Simulation summary

When gaseous IrHF (name: fluorohydridoiridium) is calculated with ωB97M-V//ωB97X-D3(BJ) (remark: not checked against measurements; a ground state's spin is unsure), the vertical IP is 9.54 eV, the IE_ad is 9.39 eV and the electron affinity E(optimized neutral) − E(optimized anion) is 2.57 eV. When palladium on the aluminum site in cubic ruthenium aluminide (Pm-3m) is calculated with RPBE (remark: not checked against measurements), the formation energy above that of the most favorable Pd site, at the Ru-rich extreme where the formation energy of a native defect falls to zero is 1.05 eV, the formation energy above that of the most favorable Pd site, at the Al-rich extreme where the formation energy of a native defect falls to zero is 3.14 eV and the relative formation energy of Pd (most stable site = 0) at chemical potentials midway between the two limits is 2.09 eV. We ran HSE06+rVV10 on r2SCAN+rVV10 geometries on Na adatom on a free-standing 1T-PtSe2 monolayer containing a single top-layer Se vacancy (remark: the same calculation in r2SCAN+rVV10 missed its lab check) and found that its binding energy at the most stable site, relative to the free atom (positive = bound) is 2.59 eV, its transition-state energy relative to the isolated atom, for passage through the sheet is 0.23 eV, its relative energy of the deepest site (zero: adatom on pristine sheet) is -0.98 eV and its ETS for penetration vs. adatom on the pristine sheet is 1.84 eV. When sulfur on the phosphorus site in zinc-blende indium phosphide (1×10²⁰ cm⁻³ of defects in the +1 charge state, neglecting phonon-carrier scattering) is calculated with r2SCAN + T-matrix and Boltzmann transport (remark: this method missed its lab check on dopants that give free carriers), the mean phonon-defect scattering rate at 0.5 THz (mass perturbation only) is 4.5e-06 ns⁻¹, the mean phonon-defect scattering rate at 1 THz (mass perturbation only) is 9.3e-05 ns⁻¹, the mean phonon-defect scattering rate at 1.5 THz (mass perturbation only) is 0.00084 ns⁻¹, the mean phonon-defect scattering rate at 2 THz (mass perturbation only) is 0.0041 ns⁻¹ and the mean phonon-defect scattering rate at 3 THz (mass perturbation only) is 0.0025 ns⁻¹. When BNB adsorbed on Ir(211) is calculated with rev-vdW-DF2 (remark: this method missed its lab check), the ΔE_form with BH3, NH3 and H2 gases as the energy reference is -3.62 eV. When a pair of neutral Be and Os atoms in vacuum (lowest unrestricted SCF solution located) is calculated with scalar-relativistic r2SCAN, the twice the total spin projection (2S_z) at 0.15 Å is 0.00, the twice the total spin projection (2S_z) at 0.2 Å is 0.00, the twice the total spin projection (2S_z) at 0.25 Å is 0.00, the twice the total spin projection (2S_z) at 0.3 Å is 0.00, the twice the total spin projection (2S_z) at 0.35 Å is 0.00 and the twice the total spin projection (2S_z) at 0.4 Å is 0.00. When NiCl2/Si3H8 thermal ALD of NiSi2 (NiCl2 dosed first) on Si-terminated NiSi2(111) (doses: 10 Pa for 2 s then 100 Pa for 10 s, with 5 s purges) is calculated with a mean-field microkinetic model on rev-vdW-DF2 (worse than guessing on published processes) (remark: this model missed its lab check; growth from the precursor alone may be false; some by-products' volatility is assumed; saturation is unsure, as dense layers rebuild the surface; rests on which adsorbates are assumed to crowd each other; the precursor would condense; a dose's limit may be the assumed depth at some temperatures; near this end, growth may be false, as a reactant would probably just condense), the T_low of the atomic layer deposition window, scanned from 50 to 400 °C is 125 °C. We ran LAK on r2SCAN geometries on an In atom (neighbours O at 2.06, 2.10, 2.12, 2.14 and 2.21 Å; nearest metal Ga at 3.08 Å; 5.08 Å from the defect) at an O vacancy (charge +1; the missing O was bonded to 1 In, 1 Ga and 2 Zn; nearest metals Ga at 1.7 Å, In at 2.4 Å, Zn at 2.4 Å, Zn at 2.9 Å and Zn at 3.4 Å) in amorphous InGaZnO4 generated with a cooling rate of 270 K/ps (remark: a learned potential made the glass; the structure isn't a minimum in HSE06; this form is never the stable one in HSE06) and found that its s-orbital spin population in the atom's PAW sphere is 0.002 electrons, its p-projected spin density integrated over the atomic PAW sphere is 0.001 electrons and its d component of the site-projected spin magnetisation (PAW sphere) is 0.001 electrons. We ran ωB97M-V/SMD//B3LYP-D4 on Si–Si cleavage through H3PO4-assisted water attack on Si(OH)3-SiH3 (a molecular model of silicon) in aqueous solution (plus 3 explicit H2O, etchant conc. 1 M, proceeding associatively) (remark: this method missed its lab check) and found that its Gibbs free energy of the reactant complex relative to the separated reactants at 25 °C is 28.1 kJ/mol, its ΔG of the adduct intermediate with respect to the separate reactants at 25 °C is 80.5 kJ/mol, its free energy of the second transition state (Si–Si bond breaking, 3 hydrogen transfers) with respect to the isolated reactants at 25 °C is 100.8 kJ/mol and its relative free energy of the product complex (PC) at 25 °C, with the sum of the isolated reactants set to zero is -88.0 kJ/mol. We ran ωB97X-D3(BJ) on gaseous FeBr2(CO)2 (name: dibromodicarbonyliron) and found that its Hirshfeld charge on Fe is 0.23 e, its Hirshfeld charge q(Br) per atom is -0.26 e, its q_Hirshfeld per CO ligand is 0.15 e, its Hirshfeld atomic spin population of iron is 3.53, its Hirshfeld spin population on each Br atom is 0.20 and its spin population per CO ligand (Hirshfeld) is 0.04. When Cl-adatom-covered C49-TiSi2(021) (Si-terminated, axes a < c < b) (A = 1.36 nm²) is calculated with r2SCAN+rVV10//rev-vdW-DF2 (remark: not checked against measurements; the surface itself rearranges; at best metastable in rev-vdW-DF2; lies above a mixture of thinner and denser layers in rev-vdW-DF2; may be far too high, as forms that rebuild the surface were set aside), the mean energy of formation per adsorbate from Cl2(g) at 11.8 per nm² is -1.90 eV. When gaseous Ir(SiH3)(CO)3 (name: tricarbonyl(silyl)iridium) is calculated with r2SCAN-D4//ωB97X-D3(BJ) (remark: not checked against measurements), the vertical IP is 8.81 eV, the IE_ad is 8.35 eV, the vertical electron affinity EA_v is 1.66 eV, the electron affinity E(optimized neutral) − E(optimized anion) is 2.25 eV and the vertical detachment energy of the anion is 2.77 eV. We ran r2SCAN+rVV10//rev-vdW-DF2 on solid In(C9H19N2)2Cl (C9H19N2 has SMILES CCC(=NC(C)C)[N-]C(C)C) (hypothetical molecular crystal isostructural with its aluminum counterpart, space group C2/c, 2 formula units per primitive cell) (remark: the same calculation in rev-vdW-DF2 missed its lab check on differences between like compounds) and found that its magnitude of the static lattice energy (vibrations neglected) is 136.3 kJ/mol and its enthalpy of sublimation at 298 K, estimated as the static sublimation energy minus 2RT is 131.3 kJ/mol. We ran PBEsol on polar orthorhombic (Pca21) Hf0.5Zr0.5O2 with N on 3.12% of the anion sites and compensating vacancies on 1.56% of the O sites (stress-free, one quasi-random Hf16Zr16O61N2 cell, uniform polarization reversal through the tetragonal structure) (remark: not checked against measurements) and found that its switching barrier Eb is 47.9 meV per formula unit, its energy difference between the reversed and initial states at fixed dopant positions is 11.2 meV per formula unit and its spontaneous polarization Ps (half the switched charge along c) is 50.1 μC/cm². When the etch step (*Si)3Si(NH2) + H2O(g) → (*Si)2Si(NH2)(OH) + *SiH (H2O breaking the Si-Si back bond) on Si(111), with one H on each top Si atom (1.15 nm² cell) is calculated with transition-state theory on rev-vdW-DF2//r2SCAN+rVV10 (remark: r2SCAN+rVV10 missed its lab check on barriers), the base-10 logarithm of the reaction rate in s⁻¹ per unoccupied site, starting from the gaseous reactant at 1 Torr and 25 °C is -25.3, the base-10 logarithm of the reaction rate in s⁻¹ per unoccupied site, starting from the gaseous reactant at 1 Torr and 250 °C is -13.8, the base-10 logarithm of the reaction rate in s⁻¹ per unoccupied site, starting from the gaseous reactant at 1 Torr and 600 °C is -7.5, the common logarithm of the rate coefficient in s⁻¹ for crossing the barrier from the adsorbed state at 25 °C is -19.7 and the common logarithm of the rate coefficient in s⁻¹ for crossing the barrier from the adsorbed state at 250 °C is -6.7. We ran RPBE//r2SCAN+rVV10 on the removal of one surface atom as PtH(g) on Pt(111) + 5.0 H/nm² (adsorbed on the bare surface) (cell area 0.80 nm²) (remark: not checked against measurements; an upper bound; r2SCAN+rVV10's magnetism here may be an artefact) and found that its removal energy at the easiest site found, with any ligands taken from the surface is 4.79 eV.